Calculated properties

## diamond-cubic Ge, vacancy, at the measured lattice, charge -1, spin 1/2, about Cs symmetry, nucleus: Ge with 3 Ge at 2.49 Å, with the most spin
PBEsol on HSE06 geometries results
remark: probably depends on the cell's size; sensitive to the k-mesh
spin-up minus spin-down electron count in the atom's Voronoi cell: 0.171 electrons

## CoSi2 (space group Fm-3m), Ru on Si's site, rich limits set by the pure elements or spontaneous vacancies, ignoring other compounds
optB86b-vdW on r2SCAN geometries results
remark: not checked against measurements
Ru impurity formation energy in the Co-rich limit, referenced to bulk Ru: 0.13 eV
Ru impurity formation energy in the Si-rich limit, referenced to bulk Ru: 0.80 eV

## 2H-WS$_{2}$ (space group P6$_{3}$/mmc), substitutional Se on the S site, 2H polytype, at the measured lattice, charge 0, atom: S with 3 W at 2.40 Å, 3.4 Å from the defect
PBEsol ΔSCF on r2SCAN geometries results
remark: such values missed their lab check, which had only other elements
S 2p core-electron binding energy shift (ΔCEBE) relative to the pristine lattice: 0.03 eV

## surface reaction CH$_{2}$CHCO* + O* ⟶ CH$_{2}$CCO* + OH* on the Rh(111) slab
harmonic transition-state theory on r2SCAN+rVV10//rev-vdW-DF2 results
remark: the same calculation in rev-vdW-DF2 missed its lab check on barriers; the slab's lower magnetic state isn't used
log10(k$_{f}$/s⁻¹) at 200 °C, per site at unit coverages: -3.4
log10(k$_{f}$/s⁻¹) at 300 °C, per site at unit coverages: -0.2
log10(k$_{f}$/s⁻¹) at 400 °C, per site at unit coverages: 2.0
log10 of the reverse reaction rate per site in s⁻¹ at unit coverages and 300 °C: 2.9

## reaction 1/2 [RhCl(PF3)2]2(g) + 3/2 [Al(CH3)2Cl]2(g) + 2 H2(g) → RhAl(s) + 2 Al(CH3)Cl2(g) + 2 PF3(g) + 4 CH4(g)
ωB97M(2) with measured sublimation enthalpies and rev-vdW-DF2's formation energy of the solid results
remark: the same calculation in ωB97M-V missed its lab check
reaction enthalpy at 298 K: -2.25 eV

## polar orthorhombic (Pca21) ZrO2 with Ge on 6.25% of the cation sites, (111) film at -1% biaxial strain, one quasi-random Zr30Ge2O64 cell, single domain, axis 1 the long one and 3 along the polarization as counted from fluorite
DFT (r2SCAN) results
remark: not checked against measurements
elastic modulus C44: 79 GPa
elastic modulus C55: 57 GPa
elastic modulus C66: 100 GPa

## wurtzite Al0.67Sc0.33N with P on 2.08% of the anion sites, stress-free, one quasi-random Al32Sc16PN47 cell
DFT (r2SCAN) results
low-frequency dielectric constant for E ⊥ c, clamped cell: 9.68
static dielectric constant parallel to c at constant strain, ε$_{∥}$^S: 13.44

## the reaction CH3CH2CH2* → CH3CH2CH* + H* on Ru/Si-terminated CsCl-type RuSi(110)
rev-vdW-DF2 results
transition-state C–H bond length for the bond being broken: 1.61 Å
transition-state imaginary-mode wavenumber with immobile slab atoms, sign dropped: 766 1/cm
net Bader charge on the adsorbate in the activated complex: -0.80 e
ZPE correction to E$_{a}$,fwd: -0.13 eV

## the gas-phase protolysis MoH2Cp2 + N2H4 → MoH(NH2NH)Cp2 + H2
r2SCAN-D4 on a saddle from the learned potential OrbMol-v2 results
remark: not checked against measurements; DFT didn't confirm this saddle
relative electronic energy of the singlet TS for step 2 of 2 (separated reactants taken as zero): 210.4 kJ mol⁻¹

## bare Cu2O(111), ordered monolayer of the amine C12H27N (R-NH2 → RNH2*, R = dodecyl), 3.23 molecules per nm², 1 per cell
r2SCAN+rVV10 on rev-vdW-DF2 geometries results
remark: not checked against measurements; a non-stoichiometric surface may be more stable; includes a rearrangement of the surface
average reaction energy per adsorbate (uncoated surface and gas as reference, negative = favourable): -2.62 eV

## isolated neutral Ne–Kr atom pair, lowest potential curve found, separated-atom asymptote set to zero
scalar-relativistic MP2 results
remark: the same calculation in r2SCAN missed its lab check on noble gases' repulsion below 80 eV
E$_{int}$ at R = 1 Å: 64.71 eV
E$_{int}$ at R = 1.1 Å: 44.47 eV
E$_{int}$ at R = 1.2 Å: 31.89 eV
E$_{int}$ at R = 1.3 Å: 23.42 eV
E$_{int}$ at R = 1.4 Å: 17.23 eV
E$_{int}$ at R = 1.5 Å: 12.54 eV

## gas-phase dissociation GeH3(OMe)⁺ → GeH3⁺ + OCH3
ωB97M-V//ωB97X-D3(BJ) results
remark: not checked against measurements
dissociation energy D_0: 2.00 eV